Compound, Symmetry, Method, DOS within ~0.4 eV of E_F [states/eV per atom]
Ruddlesden–Popper Sr3V2O7, I4/mmm, DFT-r2SCAN, 0.329